HSE run on monoclinic hafnium dioxide, Y_Hf-La_Hf complex, charge -1, spin 1/2, about C1 symmetry, nucleus: O with 1 O at 2.13 Å, 3 Hf at 2.20 to 2.21 Å and 1 Y at 2.46 Å, 2.13 Å from the atom with the most spin (remark: this charge is never the stable one) finished: ¹⁷O hyperfine coupling (A_xx + A_yy + A_zz)/3 = -69.1 MHz, A_dip(¹⁷O) (A∥ = A_iso + 2A_dip) = -63.2 MHz, C_Q(¹⁷O) = -5.93 MHz, nuclear quadrupole coupling asymmetry η = 0.22, Voronoi spin population of the atom = 0.385 electrons, N_s↑ − N_s↓ in the atom's PAW sphere = 0.011 electrons
HSE run on monoclinic gallia, Zn_Ga-Si_Ga complex, charge +1, spin 1/2, on the Ga site with 4 O at a mean 1.84 Å and the Ga site with 4 O at a mean 1.84 Å, about C1 symmetry, nucleus: O with 2 Ga at 1.91 to 2.03 Å and 1 Zn at 2.02 Å, with the most spin finished: ¹⁷O hyperfine coupling (A_xx + A_yy + A_zz)/3 = -69.3 MHz, A_dip(¹⁷O) (A∥ = A_iso + 2A_dip) = -113 MHz, C_Q(¹⁷O) = -9.82 MHz, nuclear quadrupole coupling asymmetry η = 0.29, Voronoi spin population of the atom = 0.724 electrons, N_s↑ − N_s↓ in the atom's PAW sphere = 0.014 electrons
r2SCAN on HSE06 geometries run on α-aluminium oxide, Mg_Al-Ge_Al complex, charge +1, spin 1/2, about C1 symmetry, nucleus: O with 4 Al at 1.86 to 1.97 Å, 2.45 Å from the atom with the most spin (remark: HSE06, which gave the structure, may spread the hole too far; in a test radical the isotropic part was over 25% off the all-electron value) finished: ¹⁷O hyperfine coupling (A_xx + A_yy + A_zz)/3 = -12.4 MHz, A_dip(¹⁷O) (A∥ = A_iso + 2A_dip) = -14.9 MHz
DD-PBE0 on HSE06 geometries run on monoclinic ZrO2 [P21/c], Al on Zr's site next to Hf on Zr's site, charge 0, spin 1/2, about C1 symmetry, nucleus: O with 1 Al at 2.11 Å and 2 Zr at 2.32 to 2.33 Å, with the most spin (remark: a lower, rearranged state exists) finished: ¹⁷O hyperfine coupling (A_xx + A_yy + A_zz)/3 = -45.5 MHz, A_dip(¹⁷O) (A∥ = A_iso + 2A_dip) = -127 MHz, C_Q(¹⁷O) = -14.4 MHz, Voronoi spin population of the atom = 0.874 electrons